Computed values

crystal, system, theory, remark, result
O-deficient t-HfO2 (P42/nmc) with 1.56% of O sites vacant and uncompensated, "Hf32O63 periodic cell, no epitaxial constraint, relaxed lattice", r²SCAN+rVV10, -, average Bader charge per Hf atom 2.70 e; average Bader charge per O atom -1.37 e
(112) slab of tetragonal MoSi2 with one F atom substituted at the Mo site 3.1 Å below its Si-terminated surface, optimized geometry has F off its nominal site, BEEF-vdW on rescaled rev-vdW-DF2 geometries, the same calculation in rev-vdW-DF2 missed its lab check on pure metals, "substitution energy of F for Mo (F referenced to gas-phase HF minus ½ H2, Mo to solid Mo) 3.76 eV; energy of the impurity at this site relative to the same kind of site 5.0 Å deep (negative means more stable here) -0.80 eV"
clean (110) facet of W, "MoCl5 adsorbed on a full inhibitor layer of benzaldehyde (bound by benzaldehyde → C7H5O* + ½ H2; 2.0 per nm²), 1.48 nm² supercell", rev-vdW-DF2//r²SCAN+rVV10, not checked against measurements, ΔE_ads for the molecularly adsorbed state (negative = stable) -1.79 eV
S solute atom in the Σ9 (221)/[1-10] symmetric tilt GB of face-centred cubic Cu, areal solute density 1/0.77 nm⁻², PBEsol, the same calculation in r2SCAN missed its lab check, segregation energy at the preferred site with respect to the substitutional position in bulk Cu (negative = exothermic) -0.69 eV